Calculated properties

Task: estimate the HSE06 on r2SCAN geometries result for an ordered alloy with C on 1 of 8 Ga sites in GaAs (F-43m) (neutral Ga7CAs8 cell of symmetry F-43m, in tension along [111], other stresses relaxed) (remark: not checked against measurements; a rough estimate, from a coarse k-mesh; the structure may change to another form before the highest stress; the functionals may not fail in the same way; earlier instabilities weren't tested).
Answer: tensile σ$_{ideal}$ (estimated at r2SCAN ε$_{peak}$) 10.1 GPa

Task: estimate the PBEsol result for the Σ3 (111)[1-10] symmetric tilt grain boundary in bcc Mo (tensile test perpendicular to the GB plane at 0 K with fixed in-plane lattice parameters, 30-site bicrystal 4.5 Å wide at its narrowest, GBs 14 Å apart, E$_{cut}$ = 520 eV) (remark: not checked against measurements; usually a few % past an instability).
Answer: theoretical tensile strength from the maximum of the normal stress–strain curve 39.6 GPa

Q: What does RPBE give for ordered P-for-N substitution (1 per 8 N sites) in AlN (P6$_{3}$mc) (wurtzite, charge-neutral Al$_{8}$N$_{7}$P supercell, space group P3m1, uniaxial tension along [0001], other stress components relaxed) (remark: not checked against measurements; earlier instabilities weren't tested)?
A: The ideal tensile strength (first maximum of the true stress) is 25.1 GPa, the nominal tensile strain at the stress maximum is 11.2 % and the relative change in theoretical tensile strength σ$_{th}$ vs. the pure host is -29.5 %.

Q: What does HSE06 on r2SCAN geometries give for Si (Fd-3m) (under a constant hydrostatic pressure of 8 GPa, in tension along [100], other stresses relaxed, stress and strain counted from the hydrostatic state) (remark: not checked against measurements; a rough estimate, from a coarse k-mesh; in r2SCAN an instability sets in before the peak)?
A: The tensile σ$_{ideal}$ (estimated at r2SCAN ε$_{peak}$) is 37.8 GPa.